Crystal  Space group  Method  Result
hexagonal Ge2 In6 Pt1  P6̄2m, hexagonal  r²SCAN  imaginary part of the dielectric constant due to interband transitions at 0.5 eV 104; imaginary part of the dielectric constant due to interband transitions at 0.75 eV 88; imaginary part of the dielectric constant due to interband transitions at 1 eV 87; imaginary part of the dielectric constant due to interband transitions at 1.25 eV 67; imaginary part of the dielectric constant due to interband transitions at 1.5 eV 53; imaginary part of the dielectric constant due to interband transitions at 2 eV 30
orthorhombic Mo5 Ta1  Cmmm, orthorhombic  r²SCAN  Bader partial charge averaged over Ta sites 0.60 e; Bader partial charge averaged over Mo sites -0.12 e
Sr3Pd3Ga8  C2/m  r²SCAN  average Bader volume per Sr atom 17.7 Å^3; average Bader volume per Pd atom 23.0 Å^3; average Bader volume per Ga atom 19.4 Å^3
trigonal Hf1 Se6 Ti2  P3̄1m, trigonal  r2SCAN+rVV10  CIELAB lightness L* 68; colour parameter a* 10; colour coordinate b* 15; chroma in the CIE L*a*b* colour space 18
orthorhombic C₆H₁₆Cl₂N₁₂O  Cmc2₁, orthorhombic  r2SCAN+rVV10  C 2p PDOS per atom integrated over occupied states 1.9; C 2p-band center vs. VBM (occupied states) -6.46 eV; H 1s PDOS per atom integrated over occupied states 0.5; H 1s-band center vs. VBM (occupied states) -7.26 eV; O 2p PDOS per atom integrated over occupied states 5.0; O 2p-band center vs. VBM (occupied states) -3.70 eV
tetragonal Co2 Hf2 Y1  I4/mmm, tetragonal  r²SCAN  Bader partial charge averaged over Y sites 1.60 e; Bader partial charge averaged over Hf sites 0.99 e; Bader partial charge averaged over Co sites -1.79 e
monoclinic Cl3 Cs1 In1 Rb1  C2/m, monoclinic  r2SCAN+rVV10  enthalpy of formation -1.8 eV per atom
monoclinic Ag1 Ca4 Pd1  C2/c, monoclinic  r²SCAN  atomic volume 30 A^3/atom